First-principles data

r2SCAN on HSE06 geometries predicts that the complex formed by a vacant O site and a vacant Al site in θ-aluminium oxide (#12) (charge +1, spin 1, on the Al site with 4 O at a mean 1.77 Å and the O site with 3 Al at a mean 1.83 Å, about C1 symmetry, nucleus: O with 3 Al at 1.79 to 1.94 Å, 4.8 Å from the atom with the most spin) (remark: in a test radical the isotropic part was over 25% off the all-electron value) has an isotropic ¹⁷O hyperfine coupling a of -35.2 MHz and an axial ¹⁷O hyperfine coupling b (A∥ = a + 2b) of -37.0 MHz.
r2SCAN on HSE06 geometries gives Cr substituting for Hf in monoclinic hafnium dioxide (#14) (charge +1, spin 1/2, about C1 symmetry, nucleus: O with 1 Cr at 1.77 Å and 2 Hf at 2.15 to 2.19 Å, 1.77 Å from the atom with the most spin) (remark: in a test radical the isotropic part was over 25% off the all-electron value) an isotropic ¹⁷O hyperfine coupling a of 0.20 MHz and an axial ¹⁷O hyperfine coupling b (A∥ = a + 2b) of -12.1 MHz.
DD-PBE0 on HSE06 geometries gives As substituting for O in beta-gallia (charge +2, spin 1/2, on the O site with 3 Ga at a mean 1.91 Å, about C1 symmetry, nucleus: O with 3 Ga at 1.86 to 1.96 Å, 2.66 Å from the atom with the most spin) (remark: this charge is never the stable one) an isotropic ¹⁷O hyperfine coupling a of -41.3 MHz, an axial ¹⁷O hyperfine coupling b (A∥ = a + 2b) of -11.7 MHz, a quadrupole coupling eQVzz/h of ¹⁷O of 4.50 MHz and a net spin on the atom (in its Voronoi cell) of 0.076 electrons.
DD-PBE0 on HSE06 geometries gives F on O's site next to interstitial H in alpha-quartz SiO2 (P3221) (charge +1, spin 1/2, about C1 symmetry, nucleus: O with 2 Si at 1.61 to 1.62 Å, 2.27 Å from the atom with the most spin) (remark: this charge is never the stable one) an isotropic ¹⁷O hyperfine coupling a of -16.8 MHz, an axial ¹⁷O hyperfine coupling b (A∥ = a + 2b) of -5.46 MHz, a quadrupole coupling eQVzz/h of ¹⁷O of -5.45 MHz and a net spin on the atom (in its Voronoi cell) of 0.027 electrons.
DFT-HSE06 gives a vacant In site in bixbyite indium sesquioxide (charge 0, spin 1/2, on the In site with 6 O at a mean 2.19 Å, about C2 symmetry, nucleus: O with 4 In at 2.16 to 2.23 Å, 2.78 Å from the atom with the most spin, mean of 2 alike) an isotropic ¹⁷O hyperfine coupling a of -4.71 MHz, an axial ¹⁷O hyperfine coupling b (A∥ = a + 2b) of -3.20 MHz, a quadrupole coupling eQVzz/h of ¹⁷O of -1.14 MHz, a field-gradient asymmetry η of 0.53, a net spin on the atom (in its Voronoi cell) of 0.017 electrons and a net s spin on the atom (in its PAW sphere) of 0.001 electrons.
DD-PBE0 on HSE06 geometries predicts that the complex formed by a vacant Zn site and Al substituting for Zn in wurtzite zinc(II) oxide (charge 0, spin 1/2, about C1 symmetry, nucleus: O with 3 Zn at 2.00 to 2.01 Å, with the most spin) has an isotropic ¹⁷O hyperfine coupling a of -52.5 MHz, an axial ¹⁷O hyperfine coupling b (A∥ = a + 2b) of -125 MHz, a quadrupole coupling eQVzz/h of ¹⁷O of -13.0 MHz and a net spin on the atom (in its Voronoi cell) of 0.852 electrons.
r2SCAN on HSE06 geometries gives Fe substituting for Hf in HfZrO4 (hafnium zirconate) (#7) (polar orthorhombic phase, Hf and Zr in alternate (001) planes, charge 0, spin 3, about C1 symmetry, nucleus: O with 2 Zr at 2.02 to 2.15 Å and 1 Fe at 2.03 Å, 2.03 Å from the atom with the most spin) (remark: a lower, rearranged state exists; in a test radical the isotropic part was over 25% off the all-electron value) an isotropic ¹⁷O hyperfine coupling a of -11.5 MHz and an axial ¹⁷O hyperfine coupling b (A∥ = a + 2b) of -2.68 MHz.
PBEsol on HSE06 geometries predicts that Al substituting for Zr in baddeleyite (zirconium oxide) (charge +1, spin 1, about C1 symmetry, nucleus: O with 3 Zr at 2.15 to 2.23 Å, 2.6 Å from the atom with the most spin) (remark: a lower, rearranged state exists) has an isotropic ¹⁷O hyperfine coupling a of -12.8 MHz, an axial ¹⁷O hyperfine coupling b (A∥ = a + 2b) of -42.2 MHz, a quadrupole coupling eQVzz/h of ¹⁷O of -7.90 MHz and a net spin on the atom (in its Voronoi cell) of 0.554 electrons.
DD-PBE0 on HSE06 geometries predicts that the complex formed by H in an interstitial position and a Zn antisite on the Ga site in InGaZnO4 (indium gallium zinc oxide) (#10) (Ga and Zn ordered in rows, charge +1, spin 1/2, about C1 symmetry, nucleus: O with 1 Zn at 1.97 Å and 3 In at 2.17 to 2.19 Å, 2.88 Å from the atom with the most spin) has an isotropic ¹⁷O hyperfine coupling a of -5.28 MHz, an axial ¹⁷O hyperfine coupling b (A∥ = a + 2b) of -8.80 MHz, a quadrupole coupling eQVzz/h of ¹⁷O of -0.77 MHz and a net spin on the atom (in its Voronoi cell) of 0.048 electrons.